Calculations on an O atom (bonded to 1 In, 1 Ga and 1 Zn; 3.08 Å from the defect) at an O vacancy holding one H (charge +1; as H on metal; the missing O was bonded to 2 Ga and 1 Zn; nearest metals Ga at 1.8 Å, Ga at 1.9 Å, Zn at 2.6 Å, Zn at 3.0 Å and Zn at 3.2 Å) in amorphous InGaZnO4 of low density (5.24 g/cm³) with LAK on r2SCAN geometries (remark: such values missed their lab check; a learned potential made the glass) yield an oxygen-17 quadrupolar coupling C_Q of 4.84 MHz.